Relaxed structures from a DFT study of these cases:
- Pt on Si's site with added H near the interface of Si4O5N2 on Si(001)
- Pt on Si's site near the interface of Si4O5N2 on Si(001)

They can include metastable forms and reference structures, such as a clean host or a free molecule. Learned potentials proposed many of the starting structures, and made any amorphous part.

A periodic cell (H6N22O54PtSi153, charge -1, net moment 1 μB), relaxed in r2SCAN:
236
Lattice="11.5491 0 0 0 11.5491 0 -0.5436 -0.5228 28.8671" pbc="T T T"
O 10.906 7.294 0.156
O 3.292 11.338 0.32
O 0.387 11.364 0.3
Si 10.291 11.429 0.499
Si 9.294 3.847 0.573
O 5.138 6.031 0.598
Si 4.935 11.258 0.625
Si 2.188 3.565 0.661
Si 4.561 7.543 0.655
Si 5.188 3.289 0.834
Si 9.463 7.454 1
Si 2.26 7.599 1.019
Si 1.836 11.365 1.125
Si 9.547 1.798 1.82
O 5.539 8.083 1.841
Si 5.457 5.245 2.046
Si 1.778 5.536 2.029
Si 9.538 9.589 1.959
Si 5.469 1.463 2.143
Si 1.822 1.839 2.243
Si 9.365 5.526 2.23
Si 5.516 9.674 2.292
Si 1.803 9.436 2.383
Si 7.566 1.734 3.276
Si 11.334 1.874 3.428
Si 7.376 5.617 3.425
Si 11.384 5.572 3.441
Si 7.599 9.666 3.395
Si 3.632 5.572 3.516
Si 11.321 9.471 3.519
Si 3.68 1.736 3.643
Si 3.67 9.58 3.747
Si 7.476 7.625 4.715
Si 7.56 -0.054 4.831
Si 11.338 -0.088 4.799
Si 7.471 3.666 4.751
Si 11.332 7.518 4.824
Si 3.672 3.7 4.93
Si 11.347 3.72 4.882
Si 3.676 7.527 4.886
Si 3.617 -0.09 5.065
Si 5.632 -0.109 6.237
Si 9.449 -0.089 6.212
Si 5.616 3.691 6.234
Si 9.379 3.724 6.194
Si 1.711 7.555 6.201
Si 5.617 7.575 6.199
Si 9.382 7.558 6.151
Si 1.643 -0.099 6.271
Si 1.718 3.702 6.257
Si 9.41 9.5 7.538
Si 1.693 1.798 7.633
Si 5.593 1.783 7.61
Si 9.416 1.807 7.598
Si 5.616 5.647 7.572
Si 1.715 5.653 7.597
Si 9.378 5.668 7.568
Si 1.683 9.492 7.559
Si 5.585 9.499 7.574
Si 3.649 1.768 8.944
Si 3.667 5.671 8.94
Si 11.321 5.667 8.944
Si 3.619 9.515 8.903
Si 7.499 9.513 8.943
Si 11.328 9.506 8.928
Si 7.493 1.771 8.975
Si 11.332 1.795 8.981
Si 7.489 5.683 8.985
Si 3.624 -0.147 10.32
Si 11.351 -0.144 10.343
Si 3.663 3.705 10.267
Si 7.509 3.715 10.28
Si 11.348 3.725 10.301
Si 3.616 7.624 10.303
Si 7.435 7.633 10.349
Si 11.338 7.615 10.306
Si 7.457 -0.147 10.369
Si 1.746 3.695 11.637
Si 9.42 3.659 11.637
Si 5.59 3.753 11.62
Si 9.403 7.62 11.636
Si 1.738 -0.2 11.735
Si 5.498 -0.173 11.746
Si 9.415 -0.153 11.692
Si 1.702 7.625 11.708
Si 5.485 7.783 11.731
Si 9.446 5.63 12.862
Si 5.502 5.753 12.86
Si 1.741 1.779 13.036
Si 5.58 1.822 12.983
Si 1.736 5.621 12.968
Si 9.45 1.76 13.07
Si 9.343 9.496 13.077
Si 1.835 9.477 13.21
Si 5.293 9.622 13.367
Si 7.48 5.806 14.065
Si -0.234 5.444 14.252
Si 3.669 5.773 14.321
Si -0.231 9.413 14.349
Si 7.48 1.754 14.382
Si 3.686 2.058 14.355
Si -0.157 1.701 14.453
Si 7.432 9.643 14.511
Pt 3.471 9.715 14.962
Si 7.306 3.879 15.302
Si -0.142 7.373 15.523
Si 7.484 7.581 15.619
Si 3.958 0.277 15.749
Si 3.597 3.933 15.727
Si -0.124 -0.274 15.788
Si -0.28 3.601 15.831
Si 3.654 7.541 15.865
Si 7.666 -0.007 16.032
H 2.675 0.8 16.723
Si 9.058 3.867 16.749
Si 5.611 4.476 16.823
Si 9.47 7.096 16.757
Si 1.956 10.838 16.788
Si 1.672 6.833 16.917
Si 1.674 4.361 17.047
Si 5.716 6.832 16.959
Si 5.672 0.037 17.331
Si 9.73 -0.064 17.44
N 9.282 5.438 17.398
O 8.313 2.801 17.825
O 1.35 7.772 18.244
O 5.413 10.15 18.162
O 6.029 3.976 18.375
N 9.79 7.63 18.404
O 10.218 1.114 18.504
N 5.724 1.358 18.508
O 2.029 3.624 18.489
O 6.263 6.992 18.521
O 9.511 10.228 18.451
Si 6.922 2.648 18.661
Si 9.712 6.005 18.927
Si 1.896 -0.177 19.22
O 11.134 5.419 19.446
Si 9.417 8.929 19.409
O 3.453 8.638 19.504
Si 4.466 9.918 19.485
N 3.595 -0.126 19.567
Si 1.846 8.312 19.669
Si 4.568 1.29 19.811
N 1.088 1.39 19.78
Si 7.149 7.067 19.872
Si 10.909 1.275 19.973
Si 1.943 2.963 19.962
N 7.828 8.665 20.001
N 1.228 9.928 20.041
N 8.496 5.923 20.112
O 7.42 2.376 20.174
N 3.487 2.48 20.574
O 1.412 7.033 20.678
O 7.571 -0.298 20.8
Si 0.467 5.649 20.792
O 10.4 9.004 20.758
O 5.434 9.69 20.765
O 10.658 -0.037 20.874
O 10.225 2.455 20.874
O 1.317 4.213 20.912
H 6.18 6.848 20.947
Si 7.034 9.742 21.044
Si -0.056 10.163 21.158
Si 7.069 1.188 21.25
N 5.385 1.139 21.378
Si 9.033 5.628 21.708
N 10.774 5.846 22.016
H 2.918 0.478 22.09
Si 3.881 1.583 22.078
Si 9.31 2.643 22.229
O 8.675 4.127 22.191
O 8.058 1.621 22.459
O 8.115 6.662 22.565
O 7.319 9.253 22.582
O 0.567 10.36 22.66
Si 7.239 7.8 23.299
O 5.648 7.415 23.364
O 10.226 2.443 23.542
O 3.928 2.041 23.648
H 1.262 4.717 23.741
Si 10.967 6.151 23.704
O 10.802 7.738 24.058
Si 1.02 10.877 24.154
H 7.075 4.374 24.333
N 0.866 5.455 24.309
O 3.232 8.082 24.334
O 2.526 -0.083 24.381
O 9.657 5.527 24.457
O 0.068 0.541 24.628
Si 4.714 7.507 24.683
Si 3.582 1.036 24.921
Si 10.504 1.665 24.927
N 7.839 7.746 24.908
N 0.881 9.472 25.119
N 7.112 4.947 25.166
Si 8.389 6.082 25.307
Si 10.906 8.747 25.331
O 4.923 0.278 25.422
O 4.604 6.022 25.37
O 9.791 9.91 25.429
Si 2.2 8.493 25.54
O 9.216 0.92 25.575
N 5.381 8.618 25.817
O 11.004 2.777 25.978
Si 1.347 5.543 25.965
Si 7.063 8.832 26.023
N 7.274 10.556 26.02
O 3.031 1.945 26.142
Si 5.735 5.14 26.165
O 1.815 7.069 26.218
Si 8.905 11.02 26.232
O 2.476 4.464 26.392
O 2.961 9.375 26.65
Si 5.934 -0.079 26.658
O 10.882 7.906 26.708
N 5.096 3.67 26.795
N 8.867 6.153 26.936
Si 3.401 3.285 27.019
N 0.002 5.251 27.007
Si 4.456 9.1 27.171
O 6.49 1.298 27.311
Si -0.4 3.611 27.349
O 6.292 6.033 27.414
Si 10.456 6.507 27.42
O 7.458 8.381 27.54
O 9.228 11.03 27.826
Si 6.075 2.754 27.937
Si 7.626 6.796 27.941
N 5.095 10.54 27.881
O 0.718 2.831 28.203
O 4.375 7.886 28.217
O 9.882 3.594 28.319
O 7.427 3.453 28.479
H 1.196 7.32 28.531
N 3.184 2.993 28.734

A periodic cell (H6N22O54PtSi153, charge +2), relaxed in HSE06:
236
Lattice="11.5491 0 0 0 11.5491 0 -0.5436 -0.5228 28.8671" pbc="T T T"
O 10.915 7.281 0.167
O 0.39 11.354 0.333
O 3.3 11.324 0.351
Si 10.299 11.418 0.515
Si 9.297 3.833 0.569
O 5.152 6.031 0.618
Si 4.941 11.249 0.627
Si 2.196 3.561 0.659
Si 4.572 7.538 0.678
Si 5.182 3.288 0.825
Si 9.472 7.442 0.996
Si 2.27 7.582 1.034
Si 1.843 11.352 1.137
Si 9.562 1.789 1.826
O 5.538 8.07 1.879
Si 5.465 5.234 2.049
Si 1.795 5.521 2.041
Si 9.552 9.573 1.964
Si 5.481 1.461 2.137
Si 1.839 1.832 2.244
Si 9.377 5.513 2.227
Si 5.528 9.665 2.297
Si 1.814 9.419 2.39
Si 7.582 1.723 3.264
Si 11.351 1.863 3.418
Si 7.392 5.602 3.422
Si 11.396 5.556 3.432
Si 7.617 9.653 3.389
Si 3.646 5.563 3.518
Si 11.331 9.455 3.519
Si 3.699 1.727 3.636
Si 3.682 9.572 3.748
Si 7.496 3.649 4.74
Si 7.496 7.612 4.702
Si 7.581 -0.064 4.816
Si 11.352 7.495 4.813
Si 11.358 11.449 4.782
Si 3.698 3.688 4.921
Si 11.371 3.704 4.87
Si 3.696 7.517 4.877
Si 3.637 11.454 5.057
Si 9.402 7.535 6.134
Si 1.659 -0.108 6.25
Si 9.472 -0.102 6.192
Si 1.741 3.687 6.237
Si 5.644 3.676 6.217
Si 9.408 3.704 6.177
Si 1.731 7.537 6.182
Si 5.64 7.559 6.18
Si 5.658 11.431 6.215
Si 5.646 5.633 7.547
Si 9.414 5.642 7.55
Si 1.704 9.48 7.522
Si 5.617 9.487 7.54
Si 9.442 9.481 7.505
Si 1.717 1.783 7.61
Si 5.623 1.768 7.588
Si 9.45 1.786 7.579
Si 1.741 5.633 7.574
Si 3.646 9.504 8.847
Si 3.675 1.767 8.908
Si 7.524 1.767 8.945
Si 3.695 5.634 8.902
Si 11.356 5.636 8.925
Si 7.532 9.497 8.904
Si 11.359 9.495 8.896
Si 11.365 1.79 8.961
Si 7.52 5.64 8.954
Si 3.65 7.608 10.223
Si -0.187 -0.163 10.309
Si 3.657 -0.164 10.258
Si 7.533 -0.163 10.315
Si -0.18 3.704 10.293
Si 3.683 3.685 10.253
Si 7.522 3.69 10.272
Si -0.188 7.605 10.263
Si 7.53 7.602 10.281
Si 5.547 -0.12 11.646
Si 1.769 3.668 11.621
Si 5.596 3.695 11.614
Si 9.433 3.656 11.613
Si 1.757 7.548 11.635
Si 9.459 7.615 11.628
Si 5.546 7.666 11.598
Si 1.779 -0.136 11.673
Si 9.452 -0.134 11.691
Si 9.484 5.623 12.835
Si 5.546 5.703 12.828
Si 5.574 1.778 13.013
Si 1.741 5.591 12.953
Si 1.777 9.47 13.044
Si 1.736 1.773 13.055
Si 9.44 1.785 13.059
Si 9.44 9.505 13.055
Si 5.622 9.557 13.088
Si 7.517 5.801 14.024
Si -0.218 5.443 14.248
Si 3.693 5.676 14.257
Si -0.188 1.721 14.438
Si 7.477 1.744 14.389
Si 3.673 1.803 14.403
Si -0.155 9.428 14.434
Pt 3.705 9.4 14.497
Si 7.548 9.649 14.556
Si 7.329 3.894 15.273
Si -0.136 7.36 15.532
Si 7.546 7.554 15.581
Si 3.602 3.815 15.739
Si -0.19 -0.214 15.809
Si 3.748 -0.15 15.783
Si -0.282 3.623 15.831
Si 3.74 7.426 15.9
Si 7.633 0.009 16.064
Si 9.051 3.872 16.754
Si 5.61 4.449 16.791
Si 9.484 7.08 16.795
H 1.842 1.63 16.945
Si 1.66 6.885 16.942
Si 1.752 0.129 17.021
Si 5.828 6.814 16.966
Si 1.693 4.352 17.064
Si 5.604 -0.064 17.333
N 9.289 5.431 17.424
Si 9.686 -0.036 17.496
O 8.276 2.753 17.743
O 1.388 7.847 18.233
O 5.365 10.1 18.213
O 6.019 3.936 18.316
N 5.629 1.338 18.408
N 9.762 7.637 18.416
O 9.467 10.225 18.443
O 10.233 1.122 18.536
O 1.984 3.689 18.53
O 6.317 6.968 18.509
Si 6.886 2.587 18.593
Si 9.701 6.012 18.967
Si 1.85 -0.064 19.376
Si 9.385 8.941 19.431
O 11.138 5.458 19.46
N 3.563 -0.111 19.598
O 3.424 8.66 19.559
Si 4.431 9.933 19.566
Si 1.819 8.368 19.703
Si 4.533 1.316 19.796
N 1.047 1.477 19.923
Si 7.152 7.066 19.914
Si 10.87 1.315 20.044
Si 1.924 3.031 20.026
N 7.801 8.671 20.023
O 7.398 2.299 20.082
N 8.49 5.928 20.138
N 1.197 9.983 20.056
N 3.479 2.514 20.563
O 1.366 7.094 20.675
O 10.386 9.025 20.749
O 7.555 -0.305 20.816
Si 0.445 5.702 20.827
O 5.415 9.705 20.816
O 10.617 -0.021 20.895
O 10.154 2.484 20.906
O 1.321 4.288 20.949
H 6.128 6.839 20.934
Si 7.017 9.744 21.09
Si 7.047 1.184 21.233
Si -0.091 10.187 21.192
N 5.366 1.161 21.329
Si 9.018 5.65 21.753
N 10.754 5.88 22.035
H 2.908 0.512 22.077
Si 3.882 1.606 22.079
O 8.639 4.153 22.215
Si 9.258 2.669 22.276
O 7.989 1.664 22.445
O 8.082 6.701 22.549
O 7.313 9.266 22.614
O 0.55 10.37 22.67
Si 7.218 7.814 23.333
O 5.633 7.436 23.374
O 3.96 2.037 23.642
O 10.166 2.435 23.575
Si 10.959 6.169 23.733
H 1.206 4.685 23.767
O 10.803 7.748 24.09
Si 1.011 10.889 24.171
N 0.852 5.456 24.316
O 3.228 8.089 24.349
O 2.513 -0.054 24.362
H 7.077 4.366 24.357
O 9.628 5.545 24.438
O 0.048 0.546 24.621
Si 4.706 7.511 24.701
Si 3.586 1.039 24.919
N 7.824 7.748 24.93
Si 10.486 1.659 24.954
N 0.883 9.485 25.131
N 7.109 4.952 25.177
Si 8.379 6.088 25.321
O 4.91 0.262 25.427
O 4.609 6.028 25.381
Si 10.911 8.756 25.364
O 9.788 9.906 25.465
O 9.212 0.913 25.616
Si 2.197 8.495 25.552
N 5.374 8.616 25.84
O 11.007 2.772 25.988
Si 1.343 5.543 25.97
Si 7.054 8.831 26.049
N 7.269 10.552 26.043
O 3.042 1.959 26.13
Si 5.737 5.147 26.175
O 1.802 7.07 26.216
Si 8.898 11.013 26.263
O 2.472 4.467 26.396
Si 5.923 -0.084 26.662
O 10.896 7.91 26.735
O 2.953 9.361 26.674
N 5.097 3.678 26.805
N 8.876 6.161 26.941
Si 3.403 3.292 27.013
N 0 5.247 27.013
Si 4.449 9.097 27.189
O 6.47 1.296 27.312
Si -0.403 3.61 27.354
O 6.3 6.029 27.428
Si 10.463 6.508 27.429
O 7.455 8.378 27.561
Si 6.07 2.751 27.932
Si 7.631 6.795 27.943
N 5.089 10.539 27.892
O 9.22 11.018 27.858
O 0.704 2.836 28.228
O 9.873 3.586 28.317
O 4.378 7.904 28.261
O 7.417 3.427 28.51
H 1.208 7.291 28.545
N 3.183 2.994 28.731

A periodic cell (H6N22O54PtSi153, charge +1, net moment 1 μB), relaxed in HSE06:
236
Lattice="11.5491 0 0 0 11.5491 0 -0.5436 -0.5228 28.8671" pbc="T T T"
O 10.917 7.288 0.168
O 3.298 11.329 0.345
O 0.39 11.361 0.329
Si 10.298 11.423 0.518
Si 9.299 3.837 0.573
O 5.144 6.037 0.613
Si 4.939 11.254 0.628
Si 2.197 3.566 0.659
Si 4.569 7.545 0.677
Si 5.183 3.293 0.829
Si 9.474 7.45 1
Si 2.268 7.593 1.036
Si 1.842 11.36 1.136
Si 9.561 1.794 1.826
O 5.54 8.078 1.871
Si 5.462 5.243 2.047
Si 1.794 5.529 2.036
Si 9.552 9.581 1.967
Si 5.478 1.465 2.138
Si 1.838 1.839 2.243
Si 9.376 5.519 2.227
Si 5.526 9.672 2.297
Si 1.812 9.431 2.393
Si 7.578 1.731 3.264
Si 11.35 1.872 3.42
Si 7.387 5.613 3.416
Si 11.397 5.566 3.43
Si 7.614 9.661 3.39
Si 3.643 5.572 3.516
Si 11.331 9.465 3.523
Si 3.696 1.736 3.638
Si 3.682 9.581 3.749
Si 7.49 3.661 4.733
Si 7.492 7.619 4.701
Si 7.577 -0.054 4.816
Si 11.347 7.505 4.814
Si 11.354 11.461 4.785
Si 3.693 3.698 4.921
Si 11.367 3.717 4.866
Si 3.691 7.525 4.877
Si 3.633 -0.086 5.059
Si 9.397 7.544 6.134
Si 5.654 -0.107 6.218
Si 9.467 -0.089 6.193
Si 1.736 3.699 6.235
Si 5.641 3.688 6.214
Si 9.4 3.721 6.167
Si 1.726 7.546 6.184
Si 5.636 7.569 6.181
Si 1.655 -0.096 6.253
Si 5.643 5.643 7.549
Si 9.405 5.651 7.549
Si 1.697 9.49 7.524
Si 5.611 9.497 7.542
Si 9.433 9.491 7.502
Si 1.709 1.799 7.608
Si 5.62 1.784 7.588
Si 9.438 1.812 7.568
Si 1.734 5.643 7.575
Si 3.639 9.516 8.849
Si 3.67 1.784 8.903
Si 7.522 1.782 8.946
Si 3.69 5.645 8.902
Si 11.347 5.65 8.926
Si 7.527 9.506 8.905
Si 11.347 9.505 8.891
Si 11.348 1.813 8.95
Si 7.515 5.652 8.959
Si 3.647 -0.142 10.249
Si 3.643 7.615 10.224
Si 7.521 -0.148 10.311
Si 11.34 -0.136 10.284
Si -0.181 3.72 10.299
Si 3.679 3.699 10.257
Si 7.514 3.703 10.281
Si -0.192 7.615 10.264
Si 7.517 7.614 10.29
Si 1.742 -0.107 11.63
Si 5.542 -0.118 11.635
Si 1.77 3.693 11.634
Si 5.587 3.708 11.628
Si 9.43 3.663 11.618
Si 1.748 7.579 11.634
Si 9.453 7.622 11.63
Si 5.536 7.679 11.606
Si 9.443 -0.137 11.685
Si 9.48 5.631 12.843
Si 5.532 5.719 12.847
Si 1.736 1.781 13.046
Si 5.563 1.778 13.009
Si 1.754 5.623 12.966
Si 1.816 9.535 12.999
Si 9.437 1.779 13.054
Si 9.436 9.507 13.066
Si 5.545 9.577 13.091
Si 7.512 5.795 14.035
Si -0.213 5.453 14.249
Si 3.695 5.713 14.305
Si -0.188 1.72 14.431
Si 7.475 1.73 14.379
Si 3.667 1.783 14.41
Si -0.127 9.431 14.41
Pt 3.662 9.345 14.517
Si 7.512 9.632 14.542
Si 7.331 3.873 15.271
Si -0.112 7.369 15.536
Si 7.533 7.545 15.598
Si 3.607 3.807 15.736
Si -0.188 -0.221 15.803
Si 3.741 -0.192 15.764
Si -0.273 3.62 15.825
Si 3.776 7.457 15.997
Si 7.623 -0.011 16.055
Si 9.061 3.865 16.745
Si 5.623 4.42 16.79
Si 9.494 7.079 16.787
Si 1.758 0.118 17.012
H 1.854 1.619 16.958
Si 5.829 6.764 16.993
Si 1.678 6.864 16.957
Si 1.698 4.346 17.063
Si 5.588 -0.082 17.316
N 9.298 5.425 17.421
Si 9.682 -0.048 17.484
O 8.289 2.743 17.742
O 5.367 10.085 18.215
O 6.025 3.91 18.325
O 1.37 7.817 18.255
N 5.634 1.317 18.404
N 9.768 7.628 18.417
O 9.469 10.217 18.446
O 10.235 1.106 18.534
O 1.982 3.676 18.535
O 6.325 6.928 18.536
Si 6.896 2.564 18.583
Si 9.71 6.004 18.962
Si 1.851 -0.078 19.364
Si 9.389 8.931 19.428
O 11.143 5.449 19.467
N 3.564 -0.124 19.601
O 3.422 8.648 19.564
Si 4.432 9.92 19.561
Si 1.817 8.354 19.709
Si 4.538 1.301 19.786
N 1.049 1.464 19.925
Si 7.164 7.048 19.923
Si 10.872 1.303 20.036
Si 1.925 3.017 20.023
N 7.807 8.656 20.026
O 7.411 2.274 20.075
N 8.506 5.916 20.144
N 1.199 9.972 20.061
N 3.482 2.5 20.561
O 1.373 7.084 20.696
O 7.559 -0.322 20.822
Si 0.453 5.689 20.83
O 10.386 9.018 20.753
O 5.415 9.69 20.816
O 10.617 -0.028 20.899
O 10.158 2.474 20.903
O 1.327 4.275 20.956
H 6.153 6.828 20.959
Si 7.017 9.727 21.086
Si 7.052 1.168 21.227
Si -0.09 10.18 21.189
N 5.372 1.15 21.325
Si 9.029 5.637 21.754
N 10.762 5.866 22.042
H 2.917 0.496 22.08
Si 3.887 1.593 22.07
O 8.646 4.141 22.222
Si 9.262 2.656 22.269
O 7.993 1.652 22.442
O 8.095 6.683 22.564
O 7.313 9.252 22.613
O 0.547 10.368 22.673
Si 7.224 7.801 23.332
O 5.638 7.421 23.378
O 3.962 2.031 23.635
O 10.17 2.422 23.571
Si 10.963 6.163 23.735
H 1.237 4.708 23.758
O 10.803 7.744 24.089
Si 1.013 10.886 24.169
N 0.858 5.456 24.321
O 3.231 8.082 24.349
O 2.515 -0.058 24.364
H 7.082 4.365 24.36
O 9.639 5.538 24.453
O 0.053 0.543 24.631
Si 4.71 7.507 24.703
Si 3.589 1.039 24.914
N 7.827 7.744 24.931
Si 10.488 1.655 24.954
N 0.885 9.48 25.129
N 7.114 4.95 25.182
Si 8.384 6.087 25.325
O 4.914 0.262 25.424
O 4.612 6.025 25.387
Si 10.913 8.752 25.361
O 9.79 9.904 25.465
O 9.214 0.909 25.616
Si 2.2 8.492 25.552
N 5.376 8.616 25.837
O 11.003 2.774 25.987
Si 1.347 5.544 25.974
Si 7.056 8.83 26.047
N 7.271 10.551 26.041
O 3.047 1.961 26.125
Si 5.742 5.145 26.18
O 1.808 7.07 26.222
Si 8.9 11.01 26.265
O 2.476 4.467 26.397
Si 5.925 -0.084 26.661
O 10.899 7.908 26.733
O 2.957 9.365 26.667
N 5.101 3.677 26.806
N 8.877 6.162 26.946
Si 3.407 3.291 27.014
N 0.002 5.248 27.015
Si 4.451 9.099 27.187
O 6.471 1.296 27.311
Si -0.402 3.61 27.355
O 6.304 6.029 27.431
Si 10.465 6.509 27.432
O 7.455 8.38 27.56
Si 6.072 2.75 27.937
Si 7.634 6.797 27.948
N 5.09 10.541 27.89
O 9.22 11.016 27.858
O 0.709 2.837 28.223
O 9.877 3.587 28.318
O 4.377 7.904 28.254
O 7.422 3.427 28.505
H 1.208 7.306 28.546
N 3.184 2.994 28.73

A periodic cell (H6N22O54PtSi153), relaxed in HSE06:
236
Lattice="11.5491 0 0 0 11.5491 0 -0.5436 -0.5228 28.8671" pbc="T T T"
O 10.919 7.291 0.168
O 3.295 11.33 0.337
O 0.388 11.362 0.324
Si 10.296 11.424 0.518
Si 9.3 3.838 0.574
O 5.137 6.039 0.607
Si 4.935 11.255 0.626
Si 2.198 3.567 0.656
Si 4.564 7.549 0.674
Si 5.185 3.295 0.83
Si 9.476 7.454 1.002
Si 2.265 7.599 1.037
Si 1.84 11.362 1.133
Si 9.559 1.795 1.825
O 5.541 8.083 1.862
Si 5.458 5.248 2.044
Si 1.79 5.532 2.03
Si 9.55 9.586 1.968
Si 5.475 1.465 2.135
Si 1.836 1.841 2.239
Si 9.373 5.522 2.224
Si 5.523 9.675 2.297
Si 1.809 9.436 2.394
Si 7.574 1.734 3.261
Si 11.348 1.876 3.418
Si 7.382 5.62 3.411
Si 11.395 5.572 3.426
Si 7.61 9.666 3.391
Si 3.64 5.576 3.512
Si 11.328 9.471 3.526
Si 3.693 1.74 3.636
Si 3.68 9.585 3.75
Si 7.483 3.667 4.724
Si 7.488 7.623 4.699
Si 11.35 -0.081 4.787
Si 7.573 -0.048 4.816
Si 11.342 7.509 4.812
Si 3.689 3.703 4.918
Si 11.362 3.724 4.86
Si 3.687 7.529 4.877
Si 3.631 -0.081 5.059
Si 9.392 7.548 6.133
Si 5.651 -0.099 6.22
Si 9.462 -0.079 6.195
Si 1.73 3.705 6.23
Si 5.639 3.696 6.209
Si 9.391 3.731 6.154
Si 1.721 7.55 6.183
Si 5.632 7.574 6.181
Si 1.652 -0.09 6.254
Si 5.64 5.647 7.548
Si 9.396 5.653 7.546
Si 1.691 9.495 7.524
Si 5.607 9.502 7.541
Si 9.425 9.497 7.498
Si 1.702 1.81 7.606
Si 5.619 1.796 7.587
Si 9.429 1.833 7.561
Si 1.727 5.646 7.574
Si 3.634 9.523 8.848
Si 3.667 1.8 8.897
Si 7.521 1.796 8.948
Si 11.335 1.83 8.942
Si 3.685 5.65 8.899
Si 11.337 5.653 8.923
Si 7.523 9.512 8.904
Si 11.336 9.509 8.886
Si 7.512 5.66 8.962
Si 3.639 -0.123 10.235
Si 3.637 7.617 10.219
Si 7.513 -0.137 10.307
Si 11.323 -0.119 10.262
Si -0.181 3.73 10.307
Si 3.675 3.709 10.261
Si 7.505 3.714 10.292
Si 7.506 7.62 10.293
Si 11.349 7.614 10.257
Si 1.716 -0.092 11.591
Si 5.537 -0.117 11.619
Si 5.577 3.723 11.646
Si 9.428 3.668 11.625
Si 1.734 7.601 11.619
Si 9.447 7.628 11.63
Si 5.528 7.695 11.604
Si 9.437 -0.142 11.679
Si 1.773 3.71 11.652
Si 9.476 5.638 12.851
Si 5.513 5.741 12.863
Si 1.881 9.573 12.945
Si 1.742 1.778 13.04
Si 5.55 1.775 13.007
Si 1.766 5.654 12.975
Si 9.436 1.772 13.05
Si 9.437 9.506 13.079
Si 5.456 9.595 13.078
Si 7.503 5.794 14.044
Si -0.208 5.465 14.251
Si -0.184 1.716 14.426
Si 7.472 1.719 14.371
Si 3.666 1.752 14.429
Si 3.694 5.776 14.353
Si -0.083 9.434 14.379
Pt 3.622 9.29 14.531
Si 7.469 9.621 14.516
Si 7.329 3.859 15.268
Si -0.088 7.38 15.541
Si 7.515 7.544 15.611
Si 3.606 3.811 15.725
Si 3.743 -0.255 15.773
Si -0.175 -0.231 15.796
Si -0.266 3.619 15.818
Si 7.613 -0.029 16.046
Si 3.8 7.533 16.105
Si 9.066 3.862 16.736
Si 5.627 4.406 16.788
Si 9.499 7.084 16.775
Si 1.77 0.118 17.009
H 1.866 1.619 16.975
Si 5.818 6.734 17.017
Si 1.699 6.849 16.977
Si 1.7 4.347 17.062
Si 5.577 -0.096 17.312
N 9.306 5.425 17.414
Si 9.683 -0.057 17.467
O 8.299 2.742 17.744
O 5.38 10.076 18.236
O 6.027 3.893 18.329
O 1.346 7.792 18.282
N 5.642 1.304 18.409
N 9.769 7.625 18.416
O 9.469 10.216 18.448
O 10.239 1.095 18.527
O 1.98 3.668 18.537
Si 6.903 2.552 18.577
O 6.336 6.89 18.559
Si 9.717 6.001 18.953
Si 1.853 -0.085 19.357
Si 9.391 8.928 19.423
O 11.148 5.448 19.472
N 3.566 -0.132 19.612
O 3.419 8.642 19.573
Si 4.434 9.912 19.567
Si 1.815 8.346 19.717
Si 4.543 1.293 19.78
N 1.051 1.457 19.931
Si 7.175 7.035 19.931
Si 10.874 1.297 20.026
Si 1.926 3.01 20.019
N 7.811 8.648 20.029
O 7.422 2.263 20.072
N 8.521 5.91 20.149
N 1.201 9.967 20.068
N 3.485 2.493 20.56
O 1.378 7.079 20.721
O 7.561 -0.333 20.829
Si 0.46 5.683 20.831
O 10.384 9.015 20.755
O 5.413 9.679 20.829
O 10.615 -0.028 20.9
O 10.161 2.469 20.897
O 1.332 4.269 20.962
H 6.178 6.821 20.982
Si 7.017 9.717 21.085
Si 7.055 1.161 21.221
Si -0.092 10.179 21.184
N 5.376 1.147 21.326
Si 9.04 5.627 21.753
N 10.769 5.855 22.048
H 2.922 0.49 22.084
Si 3.89 1.589 22.063
O 8.653 4.134 22.229
Si 9.265 2.646 22.261
O 7.996 1.644 22.44
O 8.11 6.668 22.579
O 7.317 9.24 22.615
O 0.539 10.37 22.677
Si 7.231 7.79 23.329
O 5.644 7.408 23.381
O 3.962 2.03 23.632
O 10.175 2.41 23.565
H 1.287 4.754 23.737
Si 10.967 6.157 23.735
O 10.801 7.739 24.088
Si 1.012 10.884 24.167
N 0.862 5.456 24.326
O 3.234 8.074 24.349
O 2.515 -0.061 24.366
H 7.091 4.362 24.363
O 9.651 5.532 24.468
O 0.058 0.54 24.646
Si 4.715 7.501 24.702
Si 3.591 1.038 24.908
N 7.83 7.74 24.932
Si 10.488 1.653 24.952
N 0.887 9.475 25.125
N 7.12 4.946 25.184
Si 8.39 6.084 25.327
O 4.915 0.261 25.422
O 4.616 6.021 25.389
Si 10.915 8.749 25.358
Si 2.202 8.49 25.549
O 9.792 9.901 25.465
O 9.213 0.907 25.613
N 5.378 8.614 25.834
O 10.994 2.775 25.986
Si 1.352 5.543 25.976
Si 7.057 8.827 26.044
N 7.271 10.549 26.038
O 3.051 1.96 26.122
Si 5.747 5.142 26.182
O 1.816 7.069 26.228
Si 8.9 11.007 26.262
O 2.482 4.467 26.397
Si 5.925 -0.086 26.659
O 10.903 7.907 26.731
O 2.96 9.369 26.659
N 5.105 3.674 26.805
N 8.881 6.162 26.949
Si 3.41 3.289 27.014
N 0.006 5.248 27.015
Si 4.452 9.099 27.184
O 6.471 1.294 27.309
Si -0.4 3.609 27.353
O 6.309 6.027 27.432
Si 10.469 6.509 27.434
O 7.455 8.38 27.558
Si 6.074 2.748 27.938
N 5.09 10.539 27.887
O 9.219 11.014 27.855
Si 7.638 6.798 27.95
O 0.716 2.835 28.213
O 4.372 7.901 28.245
O 9.884 3.591 28.324
O 7.429 3.424 28.495
H 1.207 7.314 28.547
N 3.187 2.993 28.727
